Computed values

Formula & Symmetry & Method & Remark & Result \\
\hline
WZr₂TiN₂ & Amm2 & DFT (PBEsol) & - & formation enthalpy -1.1 eV per atom \\
SrNbSbO₆ & Cm & DFT (PBEsol) & without LO-TO splitting & highest optical phonon frequency at Γ 831 cm^-1 \\
Ca2Cu3Sb & R-3m & DFT (PBEsol) & - & bulk modulus B 70 GPa \\
NiPtAs2 & P-3m1 & HSE06 hybrid DFT & - & lowest ω_opt(Γ) (< 0 if imaginary) 81.90 cm^-1 \\